DFT results

AlIn5N4Sb2 in P3m1, #156 / DFT-PBEsol / formation enthalpy: -0.09 eV atom⁻¹